## tetragonal Sn2Ni9Nb (P4/mmm, No. 123)
r²SCAN results
formation energy per atom: -0.18 eV per atom

## tetragonal Ga2SiSe(110) surface (I-42d, No. 122)
band alignment (HSE06, as a correction to r2SCAN+rVV10) results
remark: about 0.5 eV more on a face of like energy
band-edge margin for hydrogen production at pH 7 with the HSE06 hybrid functional: 0.46 eV

## CaCu5-type LaNi5 (P6/mmm), neutral Ni vacancy, Ni-rich
r²SCAN results
formation energy: 0.83 eV

## monoclinic ZrNa2S3 (C2/m, No. 12)
r²SCAN results
ε_∞ (r2SCAN): 5.58